| compound | space group | system | functional | remark | result |
|---|---|---|---|---|---|
| intermetallic WPtGa4 | F222 | - | r2SCAN meta-GGA | - | G-modulus 82 GPa; modulus of elasticity in tension 211 GPa |
| CaMn3O4 | Pm-3m | - | r2SCAN+U | - | largest site-resolved magnetic moment 4.29 μB; μ_0M 0.00 T; magnetic energy difference ΔE = E_other − E_FM (lowest-energy other order) -49 meV per magnetic atom |
| CaHfSb (calcium hafnium antimonide) | P4/nmm | - | r2SCAN meta-GGA | - | calculated bandgap energy 0.0 eV |
| CsCdInSb2 (cesium cadmium indium antimonide) | P3m1 | - | r2SCAN+rVV10 | - | atomic volume 36 Å3/atom |
| NaLaThRuAsO2Te | P4/nmm | - | r2SCAN with the coupling to phonons | - | electronic heat capacity coefficient γ_el (r2SCAN functional) 7.15 mJ/(mol K²) |
| Cu2TiSe3 | C222 | - | r2SCAN+rVV10 | - | atomic volume 22 Å3/atom |
| YBeGe2 (yttrium beryllium germanide) | Cmcm | - | r2SCAN+rVV10 | - | G-modulus 36 GPa; modulus of elasticity in tension 95 GPa |
| LiZrSe2 | I41/amd | (100) surface | r2SCAN meta-GGA | - | surface formation energy 0.5 J/m² |
| WFeGe (tungsten iron germanide) | F-43m | (331) facet, ISPIN = 1 | r2SCAN meta-GGA | may be polar | surface formation energy 3.0 J/m² |
| rock salt GeTe | - | - | evGW0 from r2SCAN | - | lowest direct quasiparticle bandgap at the evGW₀ level 0.43 eV |
| ZnBe26O27 | F-43m | temperature: 300 | r2SCAN meta-GGA | - | lattice contribution to the thermal conductivity at room temperature, maximized over direction (Boltzmann equation, r2SCAN functional) 84.39 W m⁻¹ K⁻¹; directionally averaged lattice thermal conductivity κ_l at room temperature for a monoisotopic composition (Peierls–Boltzmann equation, r2SCAN) 89.97 W m⁻¹ K⁻¹; four-phonon scattering fraction for heat-carrying modes at room temperature from the Boltzmann transport equation with r2SCAN 2.9 %; phonon mean free path at 50% cumulative lattice thermal conductivity at room temperature (BTE, r2SCAN) 66.6 nm; BTE-calculated LTC along the a axis at room temperature using r2SCAN 84.39 W m⁻¹ K⁻¹; b-axis lattice thermal conductivity at room temperature from the Boltzmann transport equation with r2SCAN 84.39 W m⁻¹ K⁻¹ |
| tetragonal GeO2 | - | - | G₀W₀@r2SCAN (with r2SCAN's spin-orbit coupling added) | - | smallest direct bandgap in single-shot GW (G₀W₀) with spin–orbit effects 4.40 eV; calculated E_g,dir − E_g (G0W0+SOC) 0.00 eV |